DFT results

[hybrid DFT (HSE06)] In4AlP2Sb3 in Imm2, no. 44: unit-cell edge length a = 4.380 angstrom, unit-cell parameter b = 4.407 angstrom, c-axis lattice parameter = 30.89 angstrom, calculated density = 5.088 g/cm³, average distance from each atom to its closest neighbor = 2.658 angstrom, minimum interatomic distance = 2.487 angstrom
[r2SCAN+D3(BJ)] InBi4Se7 in P-3m1, no. 164: unit-cell edge length a = 4.149 angstrom, c-axis lattice parameter = 22.81 angstrom
[DFT (r2SCAN)] TiCu2Al in Fm-3m, no. 225, zirconium atom occupying a copper lattice site, 1 in 16: unit-cell edge length a = 6.046 angstrom, mean dopant-site bond length (CN = 8) = 2.725 angstrom, change in cell volume per atom = 3.326 %
[DFT (r2SCAN)] CoNi2Cu5 in Pm, no. 6: unit-cell edge length a = 4.340 angstrom, unit-cell parameter b = 2.487 angstrom, c-axis lattice parameter = 8.361 angstrom
[DFT (r2SCAN)] La3CoBi in R-3m, no. 166: unit-cell edge length a = 7.517 angstrom, c-axis lattice parameter = 9.202 angstrom
[DFT (r2SCAN)] TaB2 (tantalum diboride) in P-3m1, no. 164, aluminum atom occupying a tantalum lattice site, 1 in 18: unit-cell edge length a = 3.079 angstrom, c-axis lattice parameter = 3.319 angstrom, mean dopant-site bond length (CN = 12) = 2.399 angstrom, change in cell volume per atom = -0.376 %
[DFT (r2SCAN)] Pd5Au2Ag in Pbam, no. 55: unit-cell edge length a = 5.651 angstrom, unit-cell parameter b = 11.29 angstrom, c-axis lattice parameter = 3.961 angstrom
[DFT (r2SCAN)] BaInGe in P3m1, no. 156: unit-cell edge length a = 4.586 angstrom, c-axis lattice parameter = 5.227 angstrom, calculated density = 5.664 g/cm³, average distance from each atom to its closest neighbor = 2.962 angstrom, minimum interatomic distance = 2.718 angstrom
[r2SCAN+D3(BJ)] tetradymite-type Bi2Te2Se in R-3m, Sb substituting for Bi, 1 in 14: unit-cell edge length a = 4.297 angstrom, c-axis lattice parameter = 30.97 angstrom, mean dopant-site bond length (CN = 6) = 3.030 angstrom, change in cell volume per atom = -0.368 %
[DFT (r2SCAN)] SrAgTeF in P4/nmm, no. 129, bismuth atom occupying a tellurium lattice site, 1 in 8: unit-cell edge length a = 4.322 angstrom, c-axis lattice parameter = 9.797 angstrom, mean dopant-site bond length (CN = 4) = 2.873 angstrom, change in cell volume per atom = 0.594 %
[DFT-PBEsol] In3PSb2 in P-3m1, no. 164: unit-cell edge length a = 4.005 angstrom, c-axis lattice parameter = 10.81 angstrom, calculated density = 6.848 g/cm³, average distance from each atom to its closest neighbor = 2.863 angstrom, minimum interatomic distance = 2.746 angstrom
[DFT (r2SCAN)] MgTl2SiTe4 in I-42m, no. 121: unit-cell edge length a = 8.603 angstrom, c-axis lattice parameter = 7.013 angstrom, calculated density = 6.216 g/cm³, average distance from each atom to its closest neighbor = 2.818 angstrom, mean nearest-neighbour (NN) distance of tellurium for a coordination number of 2 = 2.679 angstrom
[DFT (r2SCAN)] Pt7Sb in Fm-3m, no. 225: unit-cell edge length a = 7.990 angstrom
[DFT (r2SCAN)] TiNi2ZnAl4 in I4/mmm, no. 139, molybdenum atom occupying a titanium lattice site, 1 in 4: unit-cell edge length a = 3.910 angstrom, c-axis lattice parameter = 14.04 angstrom, mean dopant-site bond length (CN = 12) = 2.777 angstrom, change in cell volume per atom = -0.846 %
[r2SCAN+rVV10] Ge8SSe3Te4 in Pm, no. 6, bismuth atom occupying a tellurium lattice site (site 4 of 4), 1 in 8: unit-cell edge length a = 8.406 angstrom, unit-cell parameter b = 4.026 angstrom, c-axis lattice parameter = 11.77 angstrom, mean dopant-site bond length (CN = 6) = 2.974 angstrom, change in cell volume per atom = -0.381 %
[DFT (r2SCAN)] HfTiZn2 in Fm-3m, no. 225, indium atom occupying a zinc lattice site, 1 in 16: unit-cell edge length a = 6.443 angstrom, mean dopant-site bond length (CN = 8) = 2.869 angstrom, change in cell volume per atom = 1.572 %
[DFT (r2SCAN)] YFe6Si6 in P6/mmm, no. 191: unit-cell edge length a = 4.956 angstrom, c-axis lattice parameter = 7.921 angstrom, calculated density = 5.839 g/cm³, average distance from each atom to its closest neighbor = 2.451 angstrom, minimum interatomic distance = 2.341 angstrom
[DFT (r2SCAN)] LaIr4B4 in P42/n, no. 86: unit-cell edge length a = 7.718 angstrom, c-axis lattice parameter = 3.959 angstrom; vs observed: a = 7.672, c = 3.974 Å (NdCo4B4 type, X-ray diffraction)
[DFT (r2SCAN)] CaCd2P2 in P-3m1, no. 164, sulfur atom occupying a phosphorus lattice site, 16.7% S: unit-cell edge length a = 4.351 angstrom, c-axis lattice parameter = 6.923 angstrom, mean dopant-site bond length (CN = 7) = 2.883 angstrom, change in cell volume per atom = 0.991 %
[DFT-PBEsol] Mn3Fe5 in R-3m, no. 166 (remark: not the ground state; doubtful): unit-cell edge length a = 2.421 angstrom, c-axis lattice parameter = 47.51 angstrom, calculated density = 9.170 g/cm³, average distance from each atom to its closest neighbor = 2.414 angstrom, minimum interatomic distance = 2.408 angstrom
[r2SCAN+rVV10] Sn3Si5C6Ge2 in R3m, no. 160: unit-cell edge length a = 3.275 angstrom, c-axis lattice parameter = 77.27 angstrom
[DFT (r2SCAN)] CaAg6Ga4 in P-6m2, no. 187, germanium atom occupying a gallium lattice site (9-fold site), 1 in 12: unit-cell edge length a = 7.427 angstrom, c-axis lattice parameter = 4.316 angstrom, mean dopant-site bond length (CN = 9) = 2.715 angstrom, change in cell volume per atom = 0.252 %
[DFT (r2SCAN)] Zn2GeO4 in R-3, Cu substituting for Zn (site 1 of 2), 1 in 12: unit-cell edge length a = 14.21 angstrom, c-axis lattice parameter = 9.489 angstrom, mean dopant-site bond length (CN = 4) = 1.949 angstrom, change in cell volume per atom = -0.395 %
[DFT (r2SCAN)] AuAg2Sn in I-4m2, no. 119, cadmium atom occupying a gold lattice site, 1 in 8: unit-cell edge length a = 4.364 angstrom, c-axis lattice parameter = 8.006 angstrom, mean dopant-site bond length (CN = 12) = 3.021 angstrom, change in cell volume per atom = 0.763 %